DFT results

W₂NbCN₂ [Amm2]
functional: r²SCAN
density of states within about 0.2 eV of the Fermi level: 0.342 states/eV per atom
Drude plasma energy (mean over directions): 4.382 eV
resistivity times mean free path, ρλ (mean over directions): 12.57 10⁻¹⁶ Ω m²

RhCo₂Fe [I4̄m2], external pressure of 4 GPa
functional: r²SCAN
density of states within about 0.2 eV of the Fermi level: 0.705 states/eV per atom
mean Fermi velocity: 3.929 10⁵ m/s
spin polarisation near the Fermi level: -58.66 %
largest spin moment on one atom: 3.049 μB